Calculations on neutral Al_Rh (site 4 of 5) in Rh14CuAl [P4/mmm] (supercell of 32 atoms) with PBEsol yield a near-Fermi-level density of states (DOS, window half-width ≈ 0.4 eV) of 1.208 states/eV per atom. Calculations on Ti4AlGeN2 [P-6m2] with PBEsol yield a B_0 of 174 GPa.